DFT results

Cs₃TeO₄Cl [P4̄3m, no. 215]; DFT (r2SCAN); volume: 30.4 Å3/atom